Simulation summary

- CH3CHCH(a) → CH3CCH(a) + H(a) on IrAl(110)-Al/Ir: RPBE//rev-vdW-DF2 (remark: not checked against measurements) surface reaction energy ΔE, each adsorbate in its own cell -0.47 eV